DFT results

## TiPtSe2Te2 (Cm), two-dimensional crystal, 2 layers
DFT (LDA) results
remark: doubtful
work function φ: 4.98 eV

## SrCu2Sb2 (P4/nmm), (100) face, 4.6 Å film
DFT (PBE) results
work function φ: 3.89 eV

## Hf4SeS3Te4 (P3m1), two-dimensional crystal, 1 layer
PBE+D3(BJ) results
work function φ: 4.68 eV

## cadmium oxide, (001)-cut slab, about 7 Å thick, with Mn for the outermost Cd
DFT (PBEsol) results
work function φ: 3.94 eV

## Ru2GeSi (P4/mmm), (110) face, 4.2 Å film
rVV10 results
work function φ: 4.99 eV

## LiLaBi2 (P4/nmm), (100) surface, 6.8 Å film
DFT (PBEsol) results
work function φ: 3.10 eV

## Pt2Mo-type VNi2, (010) face, 5.3 Å film
DFT (PBE) results
work function φ: 4.49 eV

## SnGeBi4Te8 (Cm), sheet, 2 layers
PBEsol+D3(BJ) results
remark: doubtful
work function φ: 5.11 eV

## TaMoS4 (Pmmn), two-dimensional crystal, 1 layer
DFT (PBE) results
work function φ: 5.93 eV

## V2CAs MAX phase, (11-20) face, 4.6 Å film
DFT (PBEsol) results
work function φ: 4.35 eV

## cubic scandium nitride, (110) face, 7.9 Å film
RPBE results
work function φ: 2.54 eV

## WMoSi4, (100) film, about 8 Å thick ({001} on the underlying tetragonal axes)
PBE+SOC results
work function φ: 4.46 eV

## HfZr (P-6m2), (11-20) face, 9.5 Å film
DFT (r2SCAN) results
work function φ: 3.12 eV

## layered LCO (R-3m), (11-20) face, 8.5 Å film
DFT (LDA) results
work function φ: 4.76 eV
measured: LiCoO2 (R-3m): work function = 4.36 eV (p-type)

## MgHg2 (I4/mmm), (110) surface, 13.8 Å film
DFT (PBEsol) results
work function φ: 3.37 eV

## β-zirconium monosilicide, (110) face, 13.9 Å film
DFT (LDA) results
work function φ: 2.51 eV